Computed values

Ga2AlP2Sb, film, in (11-20) orientation,, thickness: approx. 8 Å, indexing: ordered cell | GGA-PBE | conduction band minimum below the vacuum level 3.95 eV
ordered Ga0.6Al0.4As (Imm2), (100) surface, slab thickness = 8.1 Å | GGA-PBE | conduction band minimum below the vacuum level 3.98 eV
ZrSiO4, film, in (110) orientation,, ~9 Å thick, outermost O replaced by Se | HSE06@PBE | conduction band minimum below the vacuum level 3.36 eV
α-quartz GeO2, (0001) surface, slab thickness = 5.7 Å | HSE06@PBE | conduction band minimum below the vacuum level 5.88 eV
ordered W0.25Mo0.75S2 (Cm), free-standing 2D crystal, layer count 1 | HSE06 | conduction band minimum below the vacuum level 3.90 eV
Pd2TeSe3 (P21), sheet, 1 layer | r²SCAN (remark: doubtful) | conduction band minimum below the vacuum level 3.93 eV
Sb2SeTe2, sheet | GGA-PBE (remark: doubtful) | conduction band minimum below the vacuum level 4.22 eV
BiSbSeTe2 (R3m), free-standing 2D crystal, layer count 1 | r²SCAN+D3(BJ) (remark: doubtful) | conduction band minimum below the vacuum level 4.43 eV
rhombohedral Bi2Se3 (R-3m), sheet, 1 layer | HSE06@PBE | conduction band minimum below the vacuum level 4.84 eV
R8 Si (R-3), (11-20) surface, 16.4 Å film, hydrogen-capped | HSE06 | conduction band minimum below the vacuum level 3.85 eV
ordered Mg0.5Zn0.5O (P4/mmm), (110) surface, slab thickness = 8.6 Å | PBE0@PBE | conduction band minimum below the vacuum level 2.78 eV
Bi2InSbTe3Se3, neutral Se on the Te site (SeTe) (next to 1 Bi and 2 In) in a sheet, supercell of 20 atoms | HSE06@PBE (remark: doubtful) | conduction band minimum below the vacuum level 4.64 eV
Ga2AlSb3 (Imm2), (100) surface, 8.7 Å film | optB88-vdW | conduction band minimum below the vacuum level 3.88 eV
Pb3STe2 (I4/mmm), (100) surface, slab thickness = 8.9 Å | r²SCAN | conduction band minimum below the vacuum level 3.92 eV
Mg2ZnO3 (P-3m1), (10-10) surface, slab thickness = 5.2 Å | GGA-PBEsol | conduction band minimum below the vacuum level 4.27 eV
Mo4SeS3Te4, sheet | GGA-PBE (remark: doubtful) | conduction band minimum below the vacuum level 3.41 eV
InGa2As3 (Imm2), (010) surface, 6.2 Å film | SCAN | conduction band minimum below the vacuum level 4.86 eV
wurtzite SnC, (11-20) surface, H-capped slab of thickness 10.7 Å | GGA-PBEsol | conduction band minimum below the vacuum level 2.61 eV
In6Ga2Se5S3, free-standing 2D crystal | HSE03 | conduction band minimum below the vacuum level 4.24 eV
Sn2PtS4Se2, P on the Se site (PSe) in a sheet, site fraction 1/6 | GGA-PBE | conduction band minimum below the vacuum level 5.68 eV
rock-salt AgCl, (001) surface, slab thickness = 5.4 Å | PBE0@PBE | conduction band minimum below the vacuum level 3.62 eV; vs expt.: AgCl (Fm-3m): electron affinity 3 eV
CuPt-ordered GaAs0.5Sb0.5, (11-20) surface, slab thickness = 6.3 Å | revPBE | conduction band minimum below the vacuum level 4.36 eV
romarchite (SnO), free-standing 2D crystal, 2-layer-thick film | LDA | conduction band minimum below the vacuum level 3.64 eV; vs expt.: SnO (P4/nmm): electron affinity 3.8 eV (printed film about 4 nm thick, UPS)
LiBiI4 (Imma), (110) surface, 12.5 Å film | HSE06 | conduction band minimum below the vacuum level 4.17 eV